formula	case	theory	remark	result
Al(NMe2)3 adsorbed on bare Cu(111)	adsorbed without dissociation, 0.67/nm²	rev-vdW-DF2	-	shortest bond length between an Al atom of the adsorbate and an Cu atom of the surface 2.58 Å
Al(CH3)2Cl adsorbed on Al-terminated θ-CuAl2(001) precovered with 21.9 Cu per nm²	1.46 nm² cell	rev-vdW-DF2	the surface itself rearranges; the layer rearranges into a lower form than its reference; an adsorbed state may be short-lived; it may split as it lands; the layer has a lower arrangement that the search missed; the layer is metastable	closest Al(ads)–Cu(surf) contact 2.42 Å; closest C(ads)–Cu(surf) contact 2.15 Å; closest Cl(ads)–Cu(surf) contact 2.33 Å; longest intra-adsorbate Al-C bond length 2.08 Å; intramolecular Al–Cl bond length of the adsorbed species 2.25 Å